DFT results

| Compound | Space group | Case | Functional | Local magnetic moment on Mo [μ_B] |
|---|---|---|---|---|
| Rh | No. 225 | Mo impurity on the (111) surface, Mo_ad bound to the close-packed B-step with a triangular microfacet, one adatom per 8.0 Å step length, non-reconstructed (332) vicinal slab, 12.3 Å terraces | PBEsol | 0.0 |